[r²SCAN+U] monoclinic Mg9V7O16 [No. 12]: cell volume per atom = 10 Å3/atom